First-principles data

Task: estimate the r²SCAN+U result for LiNiVO₄ in P4₁22, #91.
Answer: theoretical least direct gap 3.04 eV

Task: estimate the r²SCAN+rVV10 result for ordered Hg₀.₅Cd₀.₅Te in R3m, #160.
Answer: energy of formation -0.34 eV/atom

Task: estimate the r2SCAN result for MoCrB₄ in P6/mmm, #191.
Answer: largest atomic moment 2.26 μB, magnetisation 0.00 T, size of the spin polarisation at Fermi level 0.0 % and lead of parallel spins over the best other order -34 meV per magnetic atom

Task: estimate the r²SCAN+rVV10 result for Au₅S₂Br in Imma, #74.
Answer: energy of formation 0.02 eV/atom